CH<sub>2</sub>CNH(ads) on Pt(111) by detailed balance with unit sticking on r²SCAN+rVV10//rev-vdW-DF2 (remark: the same calculation in rev-vdW-DF2 missed its lab check on binding energies) -> log10 of the desorption rate constant in s⁻¹ at 200 °C -6.5, log10 of the desorption rate constant in s⁻¹ at 300 °C -2.1, log10 of the desorption rate constant in s⁻¹ at 400 °C 0.9
SiF<sub>3</sub>CH<sub>3</sub> adsorbed on the Si-terminated Mo<sub>5</sub>Si<sub>3</sub>(110) surface by detailed balance with unit sticking on optB88-vdW//rev-vdW-DF2 (remark: the same calculation in rev-vdW-DF2 missed its lab check on binding energies) -> log10 of the desorption rate constant in s⁻¹ at 200 °C 11.7, log10 of the desorption rate constant in s⁻¹ at 300 °C 12.3, log10 of the desorption rate constant in s⁻¹ at 400 °C 12.6
cyclo[CH<sub>2</sub>CH<sub>2</sub>CH<sub>2</sub>CHCH](ads) on Rh(100) by detailed balance with unit sticking on r²SCAN+rVV10//rev-vdW-DF2 (remark: the same calculation in rev-vdW-DF2 missed its lab check on binding energies) -> log10 of the desorption rate constant in s⁻¹ at 200 °C -3.4, log10 of the desorption rate constant in s⁻¹ at 300 °C 0.2, log10 of the desorption rate constant in s⁻¹ at 400 °C 2.7
Al(Me-amd)(CH<sub>3</sub>)<sub>2</sub>/Ru(10-15), Me-amd: N,N'-dimethylacetamidinate by detailed balance with unit sticking on optB88-vdW//rev-vdW-DF2 (remark: the same calculation in rev-vdW-DF2 missed its lab check on binding energies; some starts fell apart, so it may be short-lived) -> log10 of the desorption rate constant in s⁻¹ at 400 °C -0.8
Al(Me-amd)Cl<sub>2</sub> on IrAl(110), mixed Al/Ir termination, Me-amd: N,N'-dimethylacetamidinate by detailed balance with unit sticking on r²SCAN+rVV10//rev-vdW-DF2 (remark: the same calculation in rev-vdW-DF2 missed its lab check on binding energies) -> log10 of the desorption rate constant in s⁻¹ at 300 °C 0.5
Al(Me-amd)Cl<sub>2</sub> on the Al-terminated Ni<sub>2</sub>Al<sub>3</sub>(10-11) slab, Me-amd: N,N'-dimethylacetamidinate by detailed balance with unit sticking on r²SCAN+rVV10//rev-vdW-DF2 (remark: the same calculation in rev-vdW-DF2 missed its lab check on binding energies) -> log10 of the desorption rate constant in s⁻¹ at 200 °C -8.6, log10 of the desorption rate constant in s⁻¹ at 300 °C -3.3, log10 of the desorption rate constant in s⁻¹ at 400 °C 0.3
HfF<sub>4</sub> bound to the Si-terminated (210) face of HfSi (unit cell with b < c < a) by detailed balance with unit sticking on optB88-vdW//rev-vdW-DF2 (remark: the same calculation in rev-vdW-DF2 missed its lab check on binding energies) -> log10 of the desorption rate constant in s⁻¹ at 200 °C -6.9, log10 of the desorption rate constant in s⁻¹ at 300 °C -2.7, log10 of the desorption rate constant in s⁻¹ at 400 °C 0.2
HCN adsorbed on Al-terminated D023-ZrAl3(110) by detailed balance with unit sticking on optB88-vdW//rev-vdW-DF2 (remark: the same calculation in rev-vdW-DF2 missed its lab check on binding energies) -> log10 of the desorption rate constant in s⁻¹ at 200 °C -2.4, log10 of the desorption rate constant in s⁻¹ at 300 °C 1.0, log10 of the desorption rate constant in s⁻¹ at 400 °C 3.4
cyclo-C(CCH<sub>2</sub>)CHCHCHCH/CoSi<sub>2</sub>(110) (Co/Si termination) by detailed balance with unit sticking on rev-vdW-DF2 (remark: this method missed its lab check on binding energies) -> log10 of the desorption rate constant in s⁻¹ at 200 °C -11.1, log10 of the desorption rate constant in s⁻¹ at 300 °C -5.7, log10 of the desorption rate constant in s⁻¹ at 400 °C -1.9
SiBrI3 adsorbed on Si-terminated ZrSi2(021) (axes c < a < b) by detailed balance with unit sticking on optB88-vdW//rev-vdW-DF2 (remark: the same calculation in rev-vdW-DF2 missed its lab check on binding energies; an adsorbed state has a lower form, perhaps behind a barrier; some starts fell apart, so it may be short-lived) -> log10 of the desorption rate constant in s⁻¹ at 200 °C 6.6, log10 of the desorption rate constant in s⁻¹ at 300 °C 8.2, log10 of the desorption rate constant in s⁻¹ at 400 °C 9.4
CH<sub>3</sub>CH(CH<sub>3</sub>)NH<sub>2</sub>* on Al/Cu-terminated η2-CuAl(001), Miller indices in the b < c < a setting by detailed balance with unit sticking on rev-vdW-DF2 (remark: this method missed its lab check on binding energies) -> log10 of the desorption rate constant in s⁻¹ at 200 °C 2.7, log10 of the desorption rate constant in s⁻¹ at 300 °C 5.1, log10 of the desorption rate constant in s⁻¹ at 400 °C 6.8
SiBr<sub>3</sub>I surface species on C54-TiSi<sub>2</sub>(131) with Si and Ti in the outermost layer (axis lengths a < b < c) by detailed balance with unit sticking on rev-vdW-DF2 (remark: this method missed its lab check on binding energies; an adsorbate has partly split; some starts fell apart, so it may be short-lived) -> log10 of the desorption rate constant in s⁻¹ at 200 °C -9.3, log10 of the desorption rate constant in s⁻¹ at 300 °C -4.8, log10 of the desorption rate constant in s⁻¹ at 400 °C -1.7
C<sub>2</sub>H<sub>4</sub> adsorbate on the Hf/N-terminated HfN(100) facet by detailed balance with unit sticking on r²SCAN+rVV10//rev-vdW-DF2 (remark: the same calculation in rev-vdW-DF2 missed its lab check on binding energies) -> log10 of the desorption rate constant in s⁻¹ at 200 °C 0.8, log10 of the desorption rate constant in s⁻¹ at 300 °C 3.5, log10 of the desorption rate constant in s⁻¹ at 400 °C 5.3
AlH2Cl adsorbed on Al/Cu-terminated θ-CuAl2(101) by detailed balance with unit sticking on rev-vdW-DF2 (remark: this method missed its lab check on binding energies) -> log10 of the desorption rate constant in s⁻¹ at 200 °C 1.4, log10 of the desorption rate constant in s⁻¹ at 300 °C 4.1, log10 of the desorption rate constant in s⁻¹ at 400 °C 5.9
CH<sub>2</sub>CCHCCH adsorbed on the Al-terminated NiAl(100) surface by detailed balance with unit sticking on rev-vdW-DF2 (remark: this method missed its lab check on binding energies) -> log10 of the desorption rate constant in s⁻¹ at 200 °C -28.0, log10 of the desorption rate constant in s⁻¹ at 300 °C -19.6, log10 of the desorption rate constant in s⁻¹ at 400 °C -13.8
Ru(CO)<sub>4</sub> adsorbate on the Al/Ru-terminated RuAl(110) facet by detailed balance with unit sticking on rev-vdW-DF2 (remark: this method missed its lab check on binding energies; a bond is so stretched that an adsorbate may be little more than its pieces; a ligand is bound by another atom than usual) -> log10 of the desorption rate constant in s⁻¹ at 200 °C -35.9, log10 of the desorption rate constant in s⁻¹ at 300 °C -26.0, log10 of the desorption rate constant in s⁻¹ at 400 °C -19.1